DFT results

With r2SCAN+D3(BJ), we obtain for a two-dimensional crystal of NdTe3 (Cmcm, #63) (1-layer-thick film) a degree of spin polarisation around E_F of 29.67 % and a largest local spin magnetic moment μ_spin of 2.787 μB.